Q: What does r2SCAN+rVV10 give for the (110) surface of Ce3Ni3Sb4 in I-43d (remark: on (110), next to Ce and Ni)?
A: The dissociative chemisorption energy of NH3 with neighbouring fragments, using the run's exchange-correlation functional is -0.98 eV.